Computed values

formula & space group & theory & reflectance (450 nm) [%] & reflectance (550 nm) [%] & reflectance (633 nm) [%] & reflectance (650 nm) [%] \\
\hline
Nb4Ir5Zn & P4/mmm & r²SCAN & 60 & 57 & 52 & 51 \\
hexagonal La$_{2}$Ga$_{3}$Ge & #187 & r²SCAN & 48 & 48 & 52 & 52 \\
tetragonal Mg$_{3}$Au$_{12}$In & #123 & r²SCAN & 58 & 63 & 73 & 75 \\
tetragonal Y$_{3}$ScGa$_{12}$ & #123 & r²SCAN & 70 & 72 & 69 & 69 \\
Rh2AgB & P-3m1 & r²SCAN & 45 & 53 & 60 & 61 \\
orthorhombic Mg$_{2}$ZrZn$_{4}$ & #71 & r²SCAN & 60 & 58 & 61 & 62 \\
rhombohedral Zr$_{2}$GaAl$_{3}$ & #166 & r²SCAN & 54 & 54 & 59 & 59 \\
Sr2Ga3Ge & Pmm2 & r²SCAN & 41 & 49 & 43 & 42 \\
Zr4IrCu & I422 & r²SCAN & 55 & 57 & 59 & 60 \\
orthorhombic Sr$_{2}$Cu$_{3}$Si & #25 & r²SCAN & 52 & 58 & 57 & 57 \\
CuIn2AsS2 & I-4m2 & r²SCAN & 28 & 28 & 26 & 25 \\
LaRu2IrB2 & Cmmm & r²SCAN & 44 & 45 & 49 & 48 \\
tetragonal SrCa$_{3}$Ag$_{4}$ & #123 & r²SCAN & 51 & 61 & 56 & 54 \\
Ca2PtGe2Si & Fmmm & r²SCAN & 43 & 43 & 37 & 36 \\
HfTi2 & P6/mmm & r²SCAN & 55 & 58 & 60 & 60 \\
tetragonal La$_{2}$Pd$_{4}$AuSn$_{3}$ & #115 & r²SCAN & 38 & 51 & 52 & 53 \\
PtAgZn2 & P4/mmm & r²SCAN & 49 & 54 & 66 & 68 \\
orthorhombic Ca$_{3}$PdAg$_{2}$ & #65 & r²SCAN & 53 & 72 & 76 & 77 \\
LaZn11Al & C2/m & r²SCAN & 73 & 74 & 72 & 71 \\
monoclinic Ag$_{3}$Ga$_{2}$Al$_{2}$ & #12 & r²SCAN & 70 & 66 & 64 & 64 \\
tetragonal Ni$_{8}$In$_{2}$As & #123 & r²SCAN & 51 & 60 & 66 & 67 \\
monoclinic SrPd$_{8}$P$_{2}$ & #12 & r²SCAN & 53 & 56 & 57 & 57 \\
Zr3CP & Cmcm & r²SCAN & 44 & 48 & 51 & 51 \\
monoclinic Pd$_{5}$ZnAl$_{6}$ & #10 & r²SCAN & 49 & 48 & 46 & 47 \\